Simulation summary

Crystal; Case; Theory; Remark; Result
Ge₀.₈Sc₀.₂O₁.₉ deposited on GaN; -; r²SCAN with hybrid band edges; "a learned potential made the glass; this method failed a lab check: barrier for electrons"; ΔEc (barrier for electrons) 1.082 eV
CuPd (110)/baryte-structured BaSO₄ (001) interface; -; r²SCAN+rVV10 with HSE06 band edges; -; Schottky barrier height for electrons 4.30 eV
V5Si3 on AlN(10-10); -; r²SCAN with HSE06 band edges; this method failed its lab check; "Schottky barrier height for electrons 2.74 eV; Schottky barrier height for holes 2.86 eV"
ZnCr₂O₄ (100) (Fd-3m) contacted by PtCoO₂ (01-12) (R-3m); -; r²SCAN+rVV10 with HSE06 band edges; this method failed a lab check: a barrier's change between two metals on one substrate; "Schottky barrier height for electrons 2.83 eV; Schottky barrier height for holes 1.42 eV"
TaSi₂ contact on Si (100), with segregated S; -; r²SCAN with HSE06 band edges; this method failed its lab check; "Schottky barrier height for electrons 0.53 eV; Schottky barrier height for holes 0.58 eV"
amorphous Mg0.6Hf0.4O1.4 on SiGe; -; r²SCAN with hybrid band edges; "a learned potential made the glass; this method failed its lab check"; "ΔEc (barrier for electrons) 1.997 eV; ΔEv (barrier for holes) 3.338 eV"
N in place of Si at the interface of TiSi(010) on Si(110); 1.59×10¹⁴ per cm²; r2SCAN meta-GGA; "another sort of site lies lower; a nearly equal site gives another shift; an idealized interface; this method failed its lab check"; "electron Schottky barrier height 0.66 eV; Schottky barrier height for holes 0.12 eV"
Co (0001)/rock salt-structured BaO (001) interface; -; r²SCAN+rVV10 with HSE06 band edges; -; Schottky barrier height for electrons 1.48 eV
TiSi₂ contact on AlN (10-10); -; r²SCAN with HSE06 band edges; this method failed its lab check; "Schottky barrier height for electrons 2.46 eV; Schottky barrier height for holes 3.15 eV"
Tb contact on CdZnTe₂ (001); -; r²SCAN with HSE06 band edges; "this method failed a lab check: a barrier's change between two contacts on one III–V crystal; this method failed a lab check: a barrier's change between two nitrides or other such compounds on Si or Ge; 4f levels left out"; "Schottky barrier height for electrons 0.09 eV; Schottky barrier height for holes 1.39 eV"
Rh (111)/scheelite-structured LiYF₄ (112) interface; -; r²SCAN+rVV10 with HSE06 band edges; -; Schottky barrier height for electrons 4.56 eV
RhTe₂ contact on ZnO (10-10); -; r²SCAN with HSE06 band edges; this method failed its lab check; "Schottky barrier height for electrons 0.72 eV; Schottky barrier height for holes 1.78 eV"